Computed values

Si: silicon with 1 N and 2 O added, and 2 Si removed, in charge state −1, structure ab844a by r2SCAN → energy from the start -0.22 eV